Computed values

monoclinic Au<sub>2</sub>Ag<sub>8</sub>Zn (001) surface (space group C2/m), 12.3 Å thick film
functional: PET-MAD-S 1.6 (machine-learned potential)
surface energy σ: 1.1 J/m²

monoclinic La<sub>6</sub>Ru<sub>2</sub>Zn (010) surface (space group C2/m), 5.2 Å thick film
functional: hybrid DFT (HSE06)
remark: doubtful: it includes the strain energy of another functional's geometry
surface energy σ: 0.5 J/m²

KNbO3 (space group Pm)
functional: sX-LDA
computed largest energy gap near the Fermi level: 3.245 eV
computed HOMO-LUMO energy gap ΔE<sub>HL</sub>: 3.245 eV

orthorhombic TiClI<sub>2</sub> (space group Ama2), point defect Va<sub>Cl</sub><sup>0</sup>, 32 atoms per supercell, pure elements as reference
functional: DFT (r2SCAN)
remark: doubtful: it includes the strain energy of another functional's geometry
energy of formation: 2.7 eV

rhombohedral Ti<sub>2</sub>Cr<sub>2</sub>C<sub>3</sub> (10-11) surface (space group R-3m), 7.6 Å thick film
functional: DFT (r2SCAN)
net magnetization: 0.4 μB/atom

Sr<sub>3</sub>PdCu, (010) thin film, ~8 Å thick, indexed on the ordered crystal's axes, outermost Sr replaced by Ca
functional: optB88-vdW
workfunction: 3.1 eV

monoclinic ScBi<sub>2</sub>S<sub>4</sub>Cl (space group C2/m)
functional: SOGGA
computed smallest valence-to-conduction band gap at the same k-point: 1.997 eV

ReI3 (space group P21/m)
functional: DFT (LDA)
remark: doubtful: it includes the strain energy of another functional's geometry
formation energy: -0.4 eV atom⁻¹
lab value: ReI3 (phase not stated): formation enthalpy -10 kJ/mol (single crystal, 298 K)

tetragonal EuCo<sub>2</sub>Si<sub>2</sub> (space group I4/mmm)
functional: SevenNet-l3i5 (machine-learned potential)
B<sub>0</sub>: 118 GPa

tetragonal LaRuSn<sub>3</sub> (space group I4mm), point defect Sb<sub>Sn</sub> (6-fold site), substitution level 1/15
functional: DFT (PBEsol)
density of states within about 0.4 eV of the Fermi energy: 0.431 states/eV per atom

CrB-type LaGa (space group Cmcm), (100) surface, 8.9 Å film
functional: DFT (PBEsol)
surface energy σ: 1.1 J/m²

orthorhombic Ti<sub>2</sub>Pd<sub>2</sub>InSb (space group Fdd2), point defect Cd<sub>In</sub>, substitution level 1/4
functional: DFT (PBEsol)
substitutional energy: 1.1 eV

Re3SnS4Te4 (space group R3m)
functional: hybrid DFT (HSE06)
density of states within about 0.4 eV of the Fermi energy: 0.326 states/eV per atom

orthorhombic V<sub>2</sub>WGe<sub>6</sub> (space group C222)
functional: hybrid DFT (HSE06)
mean atomic volume: 14 Å³/atom

CsAsF4 (space group C2), (100) surface, 7.6 Å film
functional: DFT (PBEsol)
CBM depth below vacuum: 2.2 eV

rhombohedral Mn<sub>3</sub>Fe<sub>2</sub>Co<sub>2</sub> (space group R3m)
functional: DFT (PBEsol)
density of states within about 0.2 eV of the Fermi energy: 1.467 states/eV per atom

tetragonal Ba<sub>2</sub>Mn<sub>3</sub>As<sub>2</sub>O<sub>2</sub> (100) surface (space group I4/mmm), 3.9 Å thick film
functional: HSE03
remark: not the ground state
net magnetization: 1.5 μB/atom

LaAu3 (space group P63/mmc)
functional: HSEsol
mean atomic volume: 22 Å³/atom

tetragonal Hf<sub>4</sub>VN<sub>4</sub> (110) surface (space group I4/m), 14.6 Å thick film
functional: hybrid DFT (HSE06)
remark: doubtful: it includes the strain energy of another functional's geometry
surface energy σ: 2.9 J/m²

LiAuC2 (space group P-6m2), (11-20) surface, 16.9 Å film
functional: DFT (PBEsol)
surface energy σ: 0.3 J/m²

cubic PdBiTe (001) surface (space group P2<sub>1</sub>3), 13.3 Å thick film
functional: DFT (r2SCAN)
surface energy σ: 0.5 J/m²

trigonal VTaNbC<sub>3</sub> (space group P3m1), point defect Hf<sub>V</sub> (site 1 of 2), x_Hf = 25%
functional: HSEsol
density of states within about 0.4 eV of the Fermi energy: 0.277 states/eV per atom

orthorhombic LiGdO<sub>2</sub> (space group Pnma)
functional: rigid-ion Morse (force field)
mean atomic volume: 13 Å³/atom

orthorhombic SrInP (100) surface (space group Pnma), 11.1 Å thick film
functional: SCAN+rVV10
density of states within about 0.2 eV of the Fermi energy: 0.388 states/eV per atom

tetragonal ordered In<sub>0.6</sub>Ga<sub>0.4</sub>Te (110) surface (space group I4/mmm), 9.1 Å thick film
functional: DFT (LDA)
remark: doubtful: it includes the strain energy of another functional's geometry
surface energy σ: 0.4 J/m²

ramsdellite TiO<sub>2</sub>, point defect Li<sub>Ti</sub>, substitution level 1/8
functional: DFT (PBEsol)
total magnetization of the cell: 3 Bohr magnetons
maximum site-projected spin moment: 0.897 Bohr magnetons

cubic ordered Fe<sub>3</sub>Si<sub>0.75</sub>Ge<sub>0.25</sub> (space group Pm-3m)
functional: DFT (PBEsol)
Fe<sub>3</sub>Ge–Fe<sub>3</sub>Si mixing energy (Fm-3m endmembers as reference): 1.738 meV atom⁻¹

orthorhombic HfSi<sub>2</sub>C<sub>3</sub> (100) surface (space group Imm2), 8.0 Å thick film
functional: r²SCAN+D3(BJ)
computed smallest valence-to-conduction band gap at the same k-point: 1.065 eV

monoclinic TiSbSe<sub>4</sub> (space group C2/m)
functional: r²SCAN+D3(BJ)
mean atomic volume: 25 Å³/atom

tetragonal LaCoGeN (100) surface (space group P4/nmm), 3.8 Å thick film
functional: DFT (PBEsol)
net magnetization: 0.2 μB/atom

Cu4Cd2SiGeSe4Te4 (space group P1)
functional: DFT (LDA)
remark: doubtful: it includes the strain energy of another functional's geometry
formation energy: -0.1 eV atom⁻¹

monoclinic ordered Sc<sub>0.1</sub>Ga<sub>0.1</sub>Al<sub>0.8</sub>N (space group C2/m)
functional: hybrid DFT (HSE06)
computed band gap: 4.7 eV